First-principles data

- CoPd2Ni4 (R3m), (11-20) surface, 5.1 Å film: r2SCAN meta-GGA E_vac − EF 4.43 eV
- LaRuCoB2 (I-4m2), (100) surface, 11.3 Å film: r2SCAN+rVV10 E_vac − EF 4.14 eV
- hexagonal intermetallic Mg3Y3Rh2Zn (P-62m), (10-10) surface, thickness t = 12.8 Å: SOGGA E_vac − EF 3.07 eV
- W2MoSiC4 (P3m1), (11-20) surface, 6.2 Å film: DFT-LDA (remark: doubtful: the cells may differ in a second way, such as a distortion that only some of them made, so their differences needn't come from the stated change) E_vac − EF 4.93 eV
- rubidium nickel oxide (Rb3NiO2), (100) film, around 9 angstroms thick, outermost rubidium swapped out for sodium: r2SCAN meta-GGA E_vac − EF 2.45 eV
- Ir3Co (Imm2), (100) surface, 4.0 Å film: DFT (PBEsol) E_vac − EF 5.00 eV
- trigonal intermetallic ZnIr2Sn2 (P-3m1), (10-11) surface, thickness t = 12.4 Å: SOGGA E_vac − EF 4.57 eV
- Cu3Au-type Pt3Sn, (311) surface, thickness t = 3.6 Å: vdW-DF2 E_vac − EF 5.16 eV
- tetragonal intermetallic Mg4Sc5Al (P4/mmm), (110) surface, thickness t = 9.9 Å: r2SCAN meta-GGA E_vac − EF 3.90 eV
- Ge1 Sb1 Te3, substitutional As on the Ge site (As_Ge) in a sheet, 25% As substitution: HSE06 hybrid DFT (remark: doubtful) E_vac − EF 4.99 eV
- orthorhombic intermetallic Ag2Cu7Al3 (Imm2), (010) surface, thickness t = 5.5 Å: r2SCAN+D3(BJ)-ATM E_vac − EF 4.44 eV
- tetragonal intermetallic TiTaMoAl (P4mm), (110) surface, thickness t = 6.9 Å: DFT (PBEsol) E_vac − EF 4.76 eV